| Crystal | Space group | Method | Absorptive part of the interband relative permittivity at 3 eV | Absorptive part of the interband relative permittivity at 5 eV |
|---|---|---|---|---|
| BiSn2Sc6Te3 | C2/m, no. 12 | r2SCAN+rVV10 | 10 | 8.1 |